First-principles data

rhombohedral CrO6ScSr3 [R-3c], face: (0 1 2); r2SCAN; surface energy of the lowest termination of (012): 1.39 J/m²; work function of the lowest termination of (012): 3.41 eV
PbZnO3 [R-3], face: (0 1 2); r2SCAN+rVV10; surface energy of the lowest termination of (012): 0.76 J/m²